Computed values

- sigma-9 (221)[11̄0] symmetric tilt grain boundary in bcc Mo containing Ta, 0.89 nm² per solute atom: r2SCAN meta-GGA (remark: only its sign was checked against measurements) free-surface minus interface segregation energy per solute atom (Rice-Wang, negative = embrittling), with the solute at its as-cleaved surface site 0.40 eV, Δ(2γ_int), solute left at its as-cleaved site 0.07 J/m²